Si0.39Mg0.34Al0.27O1.53 glass; r²SCAN+rVV10 (remark: a learned potential made the glass); density: 2.862 g/cm³; Young's modulus: 110 GPa; mean coordination of the cations: 4.43; mean bond length: 1.827 Å; formation energy: -3.05 eV/atom
Zr0.29Bi0.21Pb0.19Te0.31O1.71 glass; r²SCAN+rVV10 (remark: a learned potential made the glass); density: 6.520 g/cm³; Young's modulus: 51.9 GPa; mean coordination of the cations: 5.19; mean bond length: 2.186 Å; formation energy: -2.00 eV/atom
aluminum silicon oxynitride glass (Al0.56Si0.44O0.97N0.5); a learned potential; density: 2.822 g/cm³; number density: 83.98 atoms/nm³; mean coordination of the cations: 4.173
BiTaTiTeO$_{x}$ glass (Bi:Ta:Ti:Te = 58:19:5:18); r²SCAN+rVV10 (remark: a learned potential made the glass); density: 7.810 g/cm³; Young's modulus: 56.5 GPa; mean coordination of the cations: 5.40; mean bond length: 2.188 Å; formation energy: -1.83 eV/atom
yttrium hafnium aluminum oxynitride glass (Y0.61Hf0.23Al0.16O0.893N0.481); r²SCAN+rVV10 (remark: a learned potential made the glass); density: 5.996 g/cm³; Young's modulus: 123 GPa; mean coordination of the cations: 5.48; mean bond length: 2.211 Å; formation energy: -2.95 eV/atom
In0.56Sn0.2Mg0.19Si0.05O1.53 glass; r²SCAN+rVV10 (remark: a learned potential made the glass); density: 6.103 g/cm³; Young's modulus: 124 GPa; mean coordination of the cations: 5.50; mean bond length: 2.104 Å; formation energy: -2.03 eV/atom
amorphous Co69P20Mo6B5; r2SCAN (remark: a learned potential made the glass); density: 8.096 g/cm³; mean coordination: 11.8; mean bond length: 2.468 Å; formation energy: -0.111 eV/atom
Si0.71Ge0.15Al0.14O1.93 glass; r²SCAN+rVV10 (remark: a learned potential made the glass); density: 2.510 g/cm³; Young's modulus: 61.1 GPa; mean coordination of the cations: 4.01; mean bond length: 1.657 Å; formation energy: -2.77 eV/atom